Calculated properties

HBr adsorbed on H-terminated 4H-SiC(000-1), with one H on each top C atom, intact molecule, surface coverage 1.02 nm^-2
functional: rev-vdW-DF2//r2SCAN+rVV10
remark: not checked against measurements
adsorption energy (negative if bound): -0.16 eV

hydroxylated (101) face of α-cristobalite SiO2 with 4.9 OH nm⁻² present as single silanols, band of the bend of OH bonded to Si (mixed with the Si-O stretch of OH bonded to Si; motion of the slab's own bonds; the higher in wavenumber of 2 such; 4 modes per cell) at the reacting site before the step O-SiMe3* + WF6 → O-WF5* + SiMe3F (earlier: SiMe3(NMe2) binds at O-H and loses NMe2 as HNMe2), 1.6 nm² per periodic cell
functional: r2SCAN+rVV10
remark: not checked against measurements
surface-normal component of the infrared intensity per cell: 22 km/mol

polar orthorhombic (Pca21) Hf0.5Zr0.5O2 with Ba on 6.25% of the cation sites and W on 6.25% of the cation sites, stress-free, one quasi-random Hf14Zr14Ba2W2O64 cell, single domain, axis 1 the long one and 3 along the polarization as counted from fluorite
functional: DFT (LDA)
remark: not checked against measurements
e33: -1.96 C/m2
e31: -1.79 C/m2
e32: -1.44 C/m2
e15: -0.18 C/m2
e24: 0.85 C/m2

hydroxylated wurtzite ZnO(10-10) (OH_t 3.0 nm⁻², OH_br 3.0 nm⁻², H2O 3.0 nm⁻²), surface O atom (bonded to H and Zn, and to Hf of the adsorbate; donating an H bond to O; level with the adsorbate-free surface's top heavy atom) beside reacted Hf(NMe2)4 (turned into C8H25HfN4 (with H from the slab, on O)), surface coverage 0.75 nm⁻²
functional: PBEsol ΔSCF on r2SCAN+rVV10 geometries
remark: its lab check passed, but had no case like this; other products may be lower
O 1s core ionization energy (relative to the vacuum level of the surface with no adsorbate, calibrated using one experimental peak): 535.89 eV
oxygen 1s core-electron binding energy shift (ΔCEBE) from the same level in the substrate: 0.84 eV